Crystal & System & Functional & Remark & Result \\
\hline
unsupported 4-cation-layer (011) slab cleaved from ferroelectric o-Hf$_{0.5}$Zr$_{0.5}$O$_2$ (Pca21) & polar axis c, Hf and Zr in alternate planes, 1×2 cell, with 1 × (O²⁻ added on the positive face and O²⁻ taken off on the negative face) per 75 Å² cell, faces named by its polarization as cut & r2SCAN+rVV10 & not checked against measurements; the film left that phase as it relaxed, and what it became depends on the search & cation layer 1–2 spacing change vs. bulk (layer 1 at the positive polar face) -42.7 %; cation layer 2–3 spacing change vs. bulk (layer 1 at the positive polar face) 38.1 %; cation layer 3–4 spacing change vs. bulk (layer 1 at the positive polar face) -25.0 % \\
slab model of the monoclinic ZrO$_2$ (001) surface (P21/c, free-standing, 4 cation layers) & in-plane lattice constants optimized, areas taken before relaxation, unpassivated & r2SCAN+rVV10 & this method missed its lab check; the film left that phase as it relaxed, and what it became depends on the search & interlayer relaxation between cation layers 1 and 2 relative to the bulk (numbered from the surface, averaged over both faces) -6.5 %; interlayer relaxation between cation layers 2 and 3 relative to the bulk (numbered from the surface, averaged over both faces) 10.5 % \\